Formula, Space group, Case, Theory, Remark, Result
NaSH (sodium hydrosulfide), R3m, -, HSE06+D3, -, magnetization M 0.0 μ_B/atom
As1 Mo1 Te1, P6_3/mmc, -, r2SCAN+D4, -, D_calc 7.40 g/cm^3; energy relative to the most stable decomposition products 20 meV atom⁻¹
SrZnF4, Cmc21, -, r²SCAN, -, magnetization M 0.0 μ_B/atom
TeI, Cm, -, optB86b-vdW, -, energy relative to the most stable decomposition products -9 meV atom⁻¹
HgCdI4 (cadmium tetraiodomercurate), Pban, -, r²SCAN, -, electron density-of-states effective mass 0.27 m0; m*e along the lightest axis 0.25 m0; effective electron mass mn* in the direction of largest mass 0.32 m0; vertical energy gap from the conduction band edge to the next band up 0.86 eV; density of states effective mass of holes mdh 2.24 m0; mh* along the lightest direction 1.06 m0
Nb1 Te2 Tl1, R3m, -, "r2SCAN, from the optical spectrum", -, intraband plasma energy ħω_p 1.26 eV
Bi1 Cd2 Ho1 O6, R3, -, GGA-PBEsol, -, static k value 17
CaPr2Cu4P4, P-3m1, -, "PBEsol, quasi-harmonic to first order", -, "DFT-PBEsol average linear TEC in the range 300–1000 K 12.1 ppm/°C; αL (directional mean, 300 K, PBEsol) 11.5 ppm/°C; PBEsol Grüneisen parameter γ at 300 K 1.54; thermal pressure coefficient αK_T at 300 K (PBEsol) 3.27 MPa/K"
Cu1 Li2 Zn3, P-3m1, -, r²SCAN, -, mean atomic volume 13 Å^3/atom
Rb2CdIn4As, P4mm, -, r2SCAN+rVV10, -, formation energy -0.3 eV atom⁻¹
Ba1 Ni1 S2, P4/nmm, -, r²SCAN, -, formation energy -1.4 eV atom⁻¹
H6 K1 Mg2 Na1, Fm-3m, -, r2SCAN+rVV10, -, formation energy -0.3 eV atom⁻¹
Al1 B1 O6 Sc2, P2_1/m, -, GGA-PBEsol, -, mean atomic volume 11 Å^3/atom
C2 K2 O5, Amm2, -, r²SCAN, without LO-TO splitting, maximum zone-center phonon frequency (no LO-TO splitting) 2402 cm-1
H3 Rh1 Sr1, Pm-3m, -, anisotropic Eliashberg theory in r2SCAN, -, anisotropic Eliashberg Tc (r2SCAN) 0.0 K
In2 Pd2 Sr1, P4/nmm, "wavelength: 633, thickness: 10", GGA-PBEsol, -, lowest principal plasma energy 3.60 eV; power reflection coefficient at 633 nm 74 %; Q_LSP (−ε′/ε″) at 633 nm 1.35; CIELAB L* 86; CIE a* -2; CIELAB yellow-blue coordinate b* 20
In2 S5 Zn1 Zr1, P3m1, -, r2SCAN+rVV10, -, theoretical bandgap energy 0.3 eV
dolomite-type barium titanium borate, -, -, r²SCAN, -, magnetization M 0.0 μ_B/atom
TiNb8C8, P-31m, -, GGA-PBEsol, -, mean atomic volume 11 Å^3/atom
B1 C7 Ca1, P-6m2, "wavelength: 633, thickness: 10", GGA-PBEsol, -, "lowest principal plasma energy 2.82 eV; principal plasma energy ratio ħω_p,mid/ħω_p,max 1; optical transmission window width above the lowest-energy plasmon 0.00 eV; power reflection coefficient at 633 nm 11 %; Q_LSP (−ε′/ε″) at 633 nm 0.00; CIELAB L* 50"
B2 Hf2 In1, P6_3/mmc, -, GGA-PBEsol, -, electron-phonon resistivity at 300 K along the direction of highest conductivity 11.57 μΩ·cm; maximum-to-minimum directional resistivity ratio 4.21; ρph(77 K) from Ziman's resistivity formula 2.36 μΩ·cm; phonon-limited temperature coefficient of resistivity α (300 K) 0.379 % per K; electron mean free time in the Drude model at 300 K 19.6 fs; PBEsol plasma energy 4.01 eV
Al2 I1 La2, P6_3/mmc, -, "PBEsol, quasi-harmonic to first order", -, "DFT-PBEsol average linear TEC in the range 300–1000 K 13.4 ppm/°C; αL (directional mean, 300 K, PBEsol) 12.8 ppm/°C; PBEsol Grüneisen parameter γ at 300 K 1.48"
Cl4 K2 O2 Os1, I4/mmm, (213) facet, r2SCAN+rVV10, -, surface energy 0.2 J m⁻²
Li1 S2 Sm1, R-3m, carriers: both, a thermal average over PBEsol's bands (fitted to HSE06's), -, n-type conductivity effective mass from HSE06 bands 0.446 m0; hole transport effective mass m*σ from HSE06 bands 0.888 m0